DFT results

compound & symmetry & method & self-trapped hole level depth [eV] & self-trapping energy E$_{ST}$ of a hole [eV] \\
\hline
NaScP$_{2}$S$_{6}$ & Fdd2, orthorhombic & DFT (r2SCAN) & 0.64 & 0.23 \\